Calculated properties

rhombohedral In4Te2SeS in R3m, #160, +0.75% biaxial strain parallel to (0001)
functional: PET-OMat-S+D3(BJ) (machine-learned potential)
energy relative to the unstrained cell: 0.672 meV/atom
mean in-plane stress, positive in tension: 0.444 GPa